DFT results

We ran HSE06 on Sr2Ru3O8 (C2/m) and found that its electronic permittivity is 5.21, its refractive index is 2.28, its birefringence is 0.643, its reflectance below the gap is 0.153 and its electronic polarisability is 25.1 Å³ per formula unit.